First-principles data

According to r2SCAN+rVV10, a polar Pca2_1 ZrO2(111) slab between the (0001) faces of two cobalt electrodes shorted together (6 cation planes thick, hcp Co strained to fit the film, abrupt single-domain model, polarization counted from cubic fluorite, planes counted from the interface that the polarization points away from) (remark: not checked against measurements; an electrode reconstructed) has an out-of-plane polar cation-anion offset in cation plane 1 of 0.16 Å, an out-of-plane polar cation-anion offset in cation plane 2 of 0.17 Å, an out-of-plane polar cation-anion offset in cation plane 3 of 0.17 Å, an out-of-plane polar cation-anion offset in cation plane 4 of 0.17 Å, an out-of-plane polar cation-anion offset in cation plane 5 of 0.17 Å and an out-of-plane polar cation-anion offset in cation plane 6 of 0.18 Å.

At the r2SCAN+rVV10 level, a polar Pca2_1 HfO2(111) slab between the (0001) faces of two ruthenium electrodes shorted together (10 cation planes thick, hcp Ru strained to fit the film, abrupt single-domain model, polarization counted from cubic fluorite, planes counted from the interface that the polarization points away from) (remark: not checked against measurements) shows an out-of-plane polar cation-anion offset in cation plane 1 of 0.15 Å, an out-of-plane polar cation-anion offset in cation plane 2 of 0.18 Å, an out-of-plane polar cation-anion offset in cation plane 3 of 0.17 Å, an out-of-plane polar cation-anion offset in cation plane 4 of 0.17 Å, an out-of-plane polar cation-anion offset in cation plane 5 of 0.17 Å and an out-of-plane polar cation-anion offset in cation plane 6 of 0.17 Å.